Formula & Space group & Functional & Enthalpy of formation [eV atom⁻¹] \\
\hline
La3Ag4Al4 & Immm & r2SCAN & -0.4 \\
hexagonal barium zirconium selenide & P63/mmc, hexagonal & r2SCAN+rVV10 & -1.9 \\
Sc2Ru5GeSi2 & P4/mbm & r2SCAN & -0.7 \\
RbIrCdIn2 & P4/mmm & r2SCAN & -0.3 \\
Ag(OH)F & P212121 & r2SCAN & -1.0 \\
Cs3ErF6 & C2/m & r2SCAN & -3.6 \\
Hf2PdSb & P21/m, monoclinic & r2SCAN & -0.6 \\
C30H28B2N2O4 & P-1 & r2SCAN+rVV10 & -0.2 \\
Na2Cu3(SeO3)4·4H2O & P21/c, monoclinic & r2SCAN+U & -1.1 \\
Fe3Pd12Zn & P4/mmm, tetragonal & r2SCAN & -0.2 \\
BaAu2P & I-4m2, tetragonal & r2SCAN+rVV10 & -0.7 \\
Mg2Rh4Ga3 & C2/m, monoclinic & r2SCAN & -0.7 \\
Ta2Co2Zn & P4/mbm, tetragonal & r2SCAN & -0.1 \\
Sc8Zr4In & C2/m, monoclinic & r2SCAN & 0.0 \\
MnPd4Cu4 & I4/mmm & r2SCAN & -0.2 \\
Ba2AlCrTe5 & Cmc21 & r2SCAN+rVV10 & -1.2 \\
La2MnZnN & P4/mmm, tetragonal & r2SCAN & -0.8 \\
GdAg3Cl6 & C2, monoclinic & r2SCAN+rVV10 & -1.4 \\
Y2Rh5ZnB2 & P4/mbm & r2SCAN & -0.8 \\
ZnBeSi2O6 & Ibam, orthorhombic & r2SCAN & -2.7 \\
AgPt4Te8 & F-43m & r2SCAN+rVV10 & -0.3 \\
Ba2BiSbTe5 & Cmc21, orthorhombic & r2SCAN+rVV10 & -1.0 \\
K2NaVOF5 & I4mm, tetragonal & r2SCAN+U & -3.1 \\
La8ZnGa2 & C2/m, monoclinic & r2SCAN & -0.3 \\
Sc3SnSe2 & Immm & r2SCAN & -1.4 \\
ScHfFe2Al4 & Pm, monoclinic & r2SCAN & -0.3 \\
Cs2Tb2HfTe6 & C2/m, monoclinic & r2SCAN+rVV10 & -1.5 \\
K2CdZr(C2O4)4·8H2O & I-4, tetragonal & r2SCAN+rVV10 & -1.4 \\
CaYRh2As2 & P-3m1, trigonal & r2SCAN & -1.1 \\
NaBaNdSi3O9 & P212121 & r2SCAN & -3.2 \\
CsTl2F3 & Pmc21, orthorhombic & r2SCAN+rVV10 & -2.2 \\
MnRuPdAl & F-43m, cubic & r2SCAN & -0.6 \\